Calculated properties

1. β-Si3N4(0001) with 6.0 NH2 and 6.0 NH per nm², reaction N-SiCl3* + NH2 → N-SiCl2(NH2)* + Cl (ligand's substitution by a radical; following N-H* + SiCl4 → N-SiCl3* + HCl; the grafted Si is bonded to one NH of the surface), 1.50 nm² cell: transition-state theory on rev-vdW-DF2//r²SCAN+rVV10 (remark: not checked against measurements; the products lie above the transition state) log10 of the rate constant in s⁻¹ from the start of the path at 400 °C 8.6
2. HfSiO4 [I41/amd], Nb on Si's site: hybrid DFT (HSE06) (remark: this method missed its lab check on levels) spectral width of the emission at T = 300 K (h⁺ capture, initial q = 0) 0.77 eV
3. ordered Hf₀.₅Zr₀.₅O₂ [Pc, No. 7], Al–Ti defect pair (Al_{Hf}–Ti_{Hf}), polar orthorhombic phase, Hf and Zr in alternate (001) planes, charge -1, atom: Al with 6 O at 1.89 to 2.15 Å, part of the defect: DFT (r2SCAN) ground-state partial charge on aluminum from Bader analysis 2.52 e
4. gallium zinc oxide (amorphous, 5 Ga per 1 Zn), Ga atom (with a share of the trapped electrons; neighbours O at 1.87, 1.90 and 1.91 Å; nearest metal Ga at 2.65 Å; 1.56 Å from the defect) at an O vacancy (charge 0; the missing O was bonded to 3 Ga; nearest metals Ga at 1.5 Å, Ga at 1.6 Å, Ga at 2.2 Å, Ga at 3.1 Å and Zn at 3.5 Å): LAK on r²SCAN geometries (remark: such values missed their lab check; a learned potential made the glass) gallium-71 quadrupolar coupling C_Q -17.8 MHz, electric field gradient asymmetry parameter 0.63
5. GeH₃-H + ClO⁻ reaction (Ge–H oxidation in water), +3 explicit H2O, 1 M etchant, 1-step oxidation: r²SCAN-D4/SMD//B3LYP-D4 (remark: this method missed its lab check) complexation free energy at 25 °C (reactant complex minus separated reactants) 27.1 kJ mol⁻¹, Gibbs energy of the transition state relative to the separated reactants (Ge-O forms, H-O forms, Ge-H breaks and O-Cl breaks, 25 °C) 80.7 kJ/mol, relative free energy of the product complex (PC) at 25 °C, with the sum of the isolated reactants set to zero -315.0 kJ mol⁻¹
6. α-cristobalite SiO2(101) with 4.9 single silanols per nm², etch step (*O)3Si(CH3) + Cl(g) → (*O)3Si(CH2•) + HCl(g) (Cl• taking H), 1.63 nm² cell: r²SCAN+rVV10 (remark: this method missed its lab check on barriers; semilocal DFT tends to lower or remove radicals' barriers; without the halogen atom's spin-orbit coupling) E(TS) − E(separated reactants) -0.34 eV
7. the reaction Ti(CH3CH(CH3)O)4* + H* → Ti(CH3CH(CH3)O)3* + CH3CH(CH3)OH* on Si/Ti-terminated C54-TiSi2(131) (axes a < b < c): r²SCAN+rVV10//rev-vdW-DF2 (remark: the same calculation in rev-vdW-DF2 missed its lab check; the saddle is only one stage's, and another may be higher; DFT didn't follow the whole path) activation barrier with respect to the separately adsorbed reactants 1.49 eV
8. amorphous In-Ga-Zn oxide (In:Ga:Zn = 1:4:1), In atom (with a share of the trapped electrons; neighbours O at 2.14, 2.17, 2.20, 2.27 and 2.49 Å; nearest metal Ga at 2.68 Å; 2.75 Å from the defect) at interstitial H (charge -1; as a hydroxyl; nearest metals Ga at 2.5 Å, In at 2.7 Å, In at 2.8 Å, In at 3.2 Å and Ga at 3.2 Å): HSE06 ΔSCF on r²SCAN geometries (remark: not checked against measurements; a learned potential made the glass; metals trap two of the electrons, and in HSE06 such forms are almost never as stable as charge +1; without the cell's charged background, about 0.2 eV higher per unit of positive charge) In 3d core-level binding energy shift relative to the In average in the defect-free film -0.75 eV
9. the reaction N2O* → N2* + O* on Rh(111) precovered with 6.0 Cl per nm², 1.01 nm² cell: rev-vdW-DF2 transition-state N–O bond length for the bond being broken 1.57 Å, ν_imag of the transition state (magnitude, slab frozen) 500 cm⁻¹, Q_ads^TS (Bader, net) -0.67 e, zero-point vibrational energy correction to the forward reaction barrier -0.08 eV
10. rutile SnO2 [P42/mnm], Y on Sn's site, charge +1, spin 1, about C2v symmetry, nucleus: O with 2 Sn at 2.04 Å and 1 Y at 2.18 Å, 3.01 Å from the atom with the most spin, mean of 2 alike: r²SCAN on HSE06 geometries (remark: the sign means little, as η is near 1) ¹⁷O quadrupole coupling constant 4.33 MHz
11. NbC [Fm-3m], Ga migration by the vacancy mechanism, on Nb's site, paired with a vacancy of Nb, rich limits set by the pure elements or spontaneous vacancies, ignoring other compounds: DFT (r2SCAN) (remark: this method missed its lab check; diffusion in real samples may be far faster) activation energy for diffusion including vacancy formation in the niobium-rich limit 7.30 eV, activation energy for diffusion including vacancy formation in the carbon-rich limit 7.24 eV
12. indium gallium oxide (amorphous, 1 In per 1 Ga), In atom (bonded to 5 O and 1 H; to 6 O without the defect; 2.01 Å from the defect) at an O vacancy holding one H (charge -1; as H on metal; the missing O was bonded to 3 In and 1 Ga; nearest metals Ga at 1.7 Å, In at 2.0 Å, In at 2.4 Å, In at 2.7 Å and In at 2.9 Å): HSE06 on r²SCAN geometries (remark: such values missed their lab check, which had only other elements; a learned potential made the glass; the structure isn't a minimum in HSE06; it may ionize in a larger cell; metals trap two of the electrons, and in HSE06 such forms are almost never as stable as charge +1) ¹¹⁵In quadrupole coupling C_Q (eQV_zz/h) 121 MHz
13. zinc blende GaAs [F4̄3m, No. 216], interstitial C (Cᵢ), net magnetization 2 μB (q = 0), 1 μB (q = -1): DD-r²SCAN (remark: the spin is unsure; one vibration describes it poorly; such barriers missed their lab check, and real ones can be far lower) classical electron trapping barrier from configuration-coordinate potential energy curves, defect charge 0 before capture 0.03 eV, E_b (Marcus), electron capture, q = 0 0.01 eV
14. Ni₂Al₃ [P3̄m1, No. 164], F bound to the Ni vacancy, F at a site neighboring 2 Al: r²SCAN+rVV10 on rescaled r²SCAN geometries (remark: not checked against measurements) interstitial F–vacancy binding energy without zero-point correction (positive = attractive) 1.05 eV, trapping energy of interstitial fluorine at the vacancy (positive if trapping is favourable, including r2SCAN zero-point energy) 1.05 eV
15. Pt/Co(0001) (single adatom, 1.5% biaxial compression): transition-state theory on r²SCAN+rVV10 with RPBE's prefactor (remark: not checked against measurements; only a scale, as the barrier is under 3 kT) rate constant k_hop(25 °C) per path, easiest direction 7.9e+10 s⁻¹, rate constant k_hop(100 °C) per path, easiest direction 1.4e+11 s⁻¹, rate constant k_hop(250 °C) per path, easiest direction 2.9e+11 s⁻¹, rate constant k_hop(400 °C) per path, easiest direction 4.2e+11 s⁻¹
16. a 6-atom In cluster on bare RuO2(110), lowest heaped or upright form: DFT (PBEsol) (remark: the slab's magnetism may be an artefact) minimum In–In distance within the cluster 2.92 Å, minimum distance to surface O atoms 2.08 Å, Σq_Bader over the cluster atoms 3.44 e, m_s of the cluster (Hirshfeld, net) 0.0 μ_B, adhesion energy relative to the free cluster frozen in its supported geometry (positive = bound) 9.38 eV
17. aqueous Mo-O scission with HF as the etching species (MoO₂(OH)-OMoO₂OH cluster for MoO₃), 6 additional explicit water molecules, 1 M etchant, alternative to the lowest pathway found, incoming group binds to the metal first: ωB97M-V/C-PCM//B3LYP-D4 (remark: this method missed its lab check; the metal has fewer neighbors than in many solids, so may react far more easily than its film; the metal may hold too few waters; ωB97M-V's barriers on metals are below measured ones; forms with a further bridge, which can be much lower, were left out) Gibbs free energy barrier at 25 °C (largest rise from the reactants or any preceding minimum) 71.2 kJ mol⁻¹
18. SiH₂CH₃ coadsorbed with a pre-existing Cp adlayer (1.9 per nm²) on Ni/Si-terminated NiSi(111), surface cell area 1.54 nm²: r²SCAN+rVV10//rev-vdW-DF2 (remark: the same calculation in rev-vdW-DF2 missed its lab check on clean surfaces) energy of formation from CH₄(g), SiH₄(g) and H₂(g) -0.78 eV
19. F-Si(100)(2×1) with one Si-F bond on each dimer atom, one impact of a neutral 75 eV Ar atom, impinging normally, impact parameters 1.31 Å (Si, 2.5 Å below the top) and 0.63 Å (Si, 3.9 Å below the top), slab 0 K: r²SCAN molecular dynamics (remark: not checked against measurements; the slab is thin for this impact; one trajectory, not a mean) kinetic energy of the Si ejected from the back 0.60 eV, exit angle of the Si ejected from the back (from the normal) 87 degrees
20. WN [Pm3̄m, No. 221], Ar bound to the N vacancy, argon with 4 W and 8 N in its coordination shell: PBEsol on rescaled r²SCAN geometries (remark: not checked against measurements; the lowest interstitial has a host atom off its site, which may take a high barrier to reach; in the undisturbed crystal it would dissolve less, bind to vacancies much more strongly and perhaps move faster; the small cell strains the interstitial, raising its energy) interstitial Ar–vacancy binding energy without zero-point correction (positive = attractive) 3.63 eV, trapping energy of interstitial argon at the vacancy (positive if trapping is favourable, including r2SCAN zero-point energy) 3.63 eV
21. near-interfacial oxygen vacancy in the HfO₂/GaN(0001) system, depth 3.7 Å in a-HfO₂ from interface 1 with the Ga face (0001) of GaN, site with 3 Hf neighbours: HISS (remark: one site in one model; one charge is only metastable; the glass itself may hold the carrier; not converged with the cell's size; the same calculation in HSE06 missed its lab check) ε(+1/0) − E_VBM, GaN 4.70 eV
22. CuAl₂ [I4/mcm, No. 140], indium atoms randomly occupying aluminum lattice sites, 37% of Al sites, equivalent to 24.8 per 100 total lattice sites: r²SCAN on PBEsol geometries Fermi-level DOS per atom 0.30 states/(eV atom)
23. Ru [P6₃/mmc, No. 194], isolated 2.99 nm thick (0001) slab, 14 atomic planes, ordered array of 7.9 H adatoms per nm² on the upper surface, at 300 K, current flow in the [11̄00] direction: RPBE on rescaled r²SCAN geometries (remark: not checked against measurements) G_ball/W 53.9 G₀/nm, area-specific ballistic conductance G_bal/A 1.38 ×10¹⁵ S/m², ballistic G/A as a fraction of the bulk value 1.00, conductivity ratio σ/σ_bulk assuming equal, constant relaxation times 0.831, ballistic conductance normalised by that of the bare film for the same transport direction 0.956
24. the reaction SiClN(C(CH3)(NCH3))(CH3)* → SiN(C(CH3)(NCH3))(CH3)* + Cl* on Co/Si-terminated CoSi2(110): rev-vdW-DF2 (remark: the saddle is mainly another motion than the bond's breaking) transition-state Si–Cl bond length for the bond being broken 3.31 Å, ν_imag of the transition state (magnitude, slab frozen) 41 cm⁻¹, Q_ads^TS (Bader, net) -1.38 e, zero-point vibrational energy correction to the forward reaction barrier -0.03 eV